{"compound": "gas-phase bond fission of TaF5(AsH3) yielding TaF4(AsH3) + F", "method": "CCSD(T)//ωB97X-D3(BJ)", "remark": "not checked against measurements", "D_0 [eV]": 6.21}